| Compound | Case | Method | Remark | Average number of bonds anchoring the adsorbate to the surface [per molecule] | Average distance from the adsorbate's C to the surface Ta atoms it is bonded to [Å] |
|---|---|---|---|---|---|
| unmodified tantalum (110) | ordered monolayer of the phosphonic acid C6H7O3P (R-PO(OH)2 → RPO3H* + ½ H2, R = phenyl), Γ = 4.35 molecules nm⁻², 2/cell | rev-vdW-DF2 | a ring has leant over, and binds through its carbons; a proton has passed between the heads, so the equation gives their average form | 7 | 2.43 |